DFT results

Within PBEsol, Ge substituting for As in ZnIn2SnAs4 (space group I-42m) (1 in 16) is found to have a substitution energy of 0.97 eV. Within r2SCAN, a Ga substitutional on Ge (GaGe) in HfRh6Ge3P (space group P-6m2) (substitution level 1/9) is found to have a substitution energy of -0.11 eV. Within r2SCAN, a Ca substitutional on Zr (CaZr) in rock salt zirconium nitride (substitution level 1/27) (remark: doubtful) is found to have a substitution energy of 0.84 eV. An In substitutional on Cd (InCd) (site 7 of 8) in Cd8SSe7 (space group P3m1) (substitution level 1/24) was studied in PBEsol, where its substitution energy equals 0.72 eV. Within r2SCAN, Sc substituting for In (4-fold site) in InTe (space group I4/mcm) (1 in 16) is found to have a substitution energy of -1.91 eV. An Ag substitutional on Pt (AgPt) in BaTiPt (space group P4/nmm) (substitution level 1/8) was studied in PBEsol, where its substitution energy equals 2.27 eV. A Pb substitutional on Ti (PbTi) in Ti2AlC MAX phase (space group P63/mmc) (substitution level 1/16) was studied in PET-OMAD-S (machine-learned potential), where its substitution energy equals 4.66 eV. Within PBEsol, a Cu substitutional on Rh (CuRh) in HfRhCoIn (space group I-4m2) (substitution level 1/8) is found to have a substitution energy of 1.16 eV.